First-principles data

1. (101) face of α-cristobalite (SiO2) bearing 4.9 single silanols (≡Si–OH) per square nanometre, reaction O-H* + GeF4 → O-GeF3* + HF (first ligand exchange), 1.63 nm² supercell: HSE06-D3(BJ)//r2SCAN+rVV10 (remark: the saddle covers only part of the step) calculated thin-slab band gap including surface states at the transition state 7.56 eV